Computed values

β-Si3N4(0001) with 6.0 NH2 and 6.0 NH per nm², etch step (*N)SiF3 + PF3(g) → *N(PF2) + SiF4(g) (PF3 breaking the last Si-N back bond; once the site has reacted with 2 HF), 1.50 nm² cell | r²SCAN+rVV10 | E_HOMO − E_vac of the slab before reaction -4.72 eV | pre-reaction lowest unoccupied energy level of the slab with respect to vacuum -0.74 eV | highest occupied energy level of the slab relative to vacuum after the reaction step and removal of any gaseous product -4.62 eV | vacuum-aligned lowest unoccupied level of the product slab, free of gaseous products -0.70 eV
(101) face of α-cristobalite (SiO2) bearing 4.9 single silanols (≡Si–OH) per square nanometre, reaction O-H* + Al(OMe)3 → O-Al(OMe)2* + MeOH (first ligand exchange), computational cell spanning 1.63 nm^2 | r²SCAN+rVV10 | highest occupied level of the slab relative to the vacuum level after the reaction and removal of any gaseous product -6.95 eV | lowest unoccupied energy level of the product slab with respect to vacuum, without any gaseous by-product -1.55 eV | shift in the cell's dipole toward the vacuum after the step and purge of any gaseous product, referenced to the pre-step surface 0.17 e Å